Calculated properties

Q: What does transition-state theory on rev-vdW-DF2//r²SCAN+rVV10 (no better than guessing on published processes) give for the initial uptake of tricarbonyl(trimethylenemethane)ruthenium after the inhibitor thiophene (100 Pa; a full layer wherever it stays) on bare Ru(0001) versus amorphous SiO2 with 4.1 OH per nm² (precursor at 10 Pa) (remark: this method missed its lab check on sticking probabilities; first steps on ideal surfaces, not a film's selectivity; one patch of a glass that a learned potential made; the reference surface relaxed to a lower form; the slab has a lower form; this approach missed its lab check on selectivity; uptake on Ru(0001) may be too high)?
A: The log10 of the uptake rate on Ru(0001) over that on SiO2 (150 °C) is 3.2.